Simulation summary

CNTiV (P2/m); AM05; average DOS within approximately ±0.2 eV of the Fermi level: 0.419 states/eV per atom
CuNiSb2 (P-3m1); HISS; average DOS within approximately ±0.2 eV of the Fermi level: 0.246 states/eV per atom; average electron speed at the Fermi level: 10.32 10⁵ m/s
NbZr2 (P6/mmm); DFT (r2SCAN); average DOS within approximately ±0.2 eV of the Fermi level: 1.213 states/eV per atom; average electron speed at the Fermi level: 3.349 10⁵ m/s
B2Ru2Zn (P4/mbm), in the MgRu2B2 lattice; DFT (r2SCAN); average DOS within approximately ±0.2 eV of the Fermi level: 0.376 states/eV per atom
Ta3ZrW2 (P4/mmm); rev-vdW-DF2; average DOS within approximately ±0.2 eV of the Fermi level: 0.967 states/eV per atom
CaIn2LaNi4 (P-6m2); r²SCAN+rVV10+SOC; average DOS within approximately ±0.2 eV of the Fermi level: 0.624 states/eV per atom
Nb3In (Pm-3n); DFT (PBEsol); average DOS within approximately ±0.2 eV of the Fermi level: 1.561 states/eV per atom
AuSi (Immm), in the CuSi lattice; MS-PBEl; average DOS within approximately ±0.2 eV of the Fermi level: 0.179 states/eV per atom; average electron speed at the Fermi level: 8.902 10⁵ m/s
HfNNb2 (P4/nmm); DFT (PBEsol) (remark: doubtful: the average over energy may be far from the value at the Fermi level itself, and can even change the other way); average DOS within approximately ±0.2 eV of the Fermi level: 0.790 states/eV per atom
CSn5 (P3m1); DFT (PBEsol); average DOS within approximately ±0.2 eV of the Fermi level: 0.302 states/eV per atom; direction-averaged Drude plasma frequency: 2.678 eV; Drude plasma frequency for light polarized in the basal plane: 2.942 eV; ωp ∥ c: 2.050 eV; direction-averaged ρλ: 39.38 10⁻¹⁶ Ω m²; bulk resistivity × MFP, basal plane: 33.30 10⁻¹⁶ Ω m²
Nb3Se2Te4 (P3m1), under 4 GPa pressure; HISS; average DOS within approximately ±0.2 eV of the Fermi level: 0.759 states/eV per atom
Al2BLaRu2 (P4/mmm); optB88-vdW; average DOS within approximately ±0.2 eV of the Fermi level: 0.365 states/eV per atom
SiTi2 (P4/nmm); DFT (r2SCAN); average DOS within approximately ±0.2 eV of the Fermi level: 0.873 states/eV per atom; direction-averaged Drude plasma frequency: 3.693 eV; Drude plasma frequency for light polarized in the basal plane: 4.078 eV; ωp ∥ c: 2.767 eV; direction-averaged ρλ: 11.82 10⁻¹⁶ Ω m²; bulk resistivity × MFP, basal plane: 9.628 10⁻¹⁶ Ω m²
CuO (P42/mmc); DFT (r2SCAN); average DOS within approximately ±0.2 eV of the Fermi level: 0.541 states/eV per atom; average electron speed at the Fermi level: 3.053 10⁵ m/s; direction-averaged Drude plasma frequency: 3.678 eV; Drude plasma frequency for light polarized in the basal plane: 3.072 eV; ωp ∥ c: 4.659 eV; direction-averaged ρλ: 12.05 10⁻¹⁶ Ω m²
CuPt (Pmmn); rMS-RPBEl; average DOS within approximately ±0.2 eV of the Fermi level: 0.870 states/eV per atom; average electron speed at the Fermi level: 3.541 10⁵ m/s
InMgRh2 (Fm-3m), in the MgNi2In lattice; TM; average DOS within approximately ±0.2 eV of the Fermi level: 0.293 states/eV per atom; average electron speed at the Fermi level: 7.604 10⁵ m/s